monoclinic CoFe₂Se₄ (C2/m), non-spin-polarized
functional: DFT (r2SCAN)
formation energy: -0.1 eV per atom

rhombohedral K₃AsO₃S (R3c)
functional: DFT (r2SCAN)
formation energy: -1.7 eV per atom

monoclinic Ca₂FeSbO₆ (P2₁/m)
functional: r2SCAN+U
formation energy: -2.5 eV per atom

NaBiO2 (P21/c)
functional: DFT (r2SCAN)
formation energy: -1.4 eV per atom

orthorhombic BaCeYb₂O₅ (Cmc2₁)
functional: r2SCAN+U
formation energy: -3.4 eV per atom

rhombohedral Li₃CuS₂ (R3m)
functional: DFT (r2SCAN)
formation energy: -1.2 eV per atom

Sr3Fe8Ge2As6 (Cmm2)
functional: DFT (r2SCAN)
formation energy: -0.4 eV per atom

zircon-type yttrium chromate(V)
functional: r2SCAN+U
formation energy: -2.8 eV per atom

tetragonal NaRa₂CuO₄ (I4/mmm)
functional: DFT (r2SCAN)
formation energy: -1.9 eV per atom

NbV3O6 (P21)
functional: r2SCAN+U
formation energy: -2.6 eV per atom

In3AlF6 (Immm)
functional: DFT (r2SCAN)
formation energy: -2.6 eV per atom

orthorhombic TaIrBe (Pnma)
functional: DFT-PBE
formation energy: -0.6 eV per atom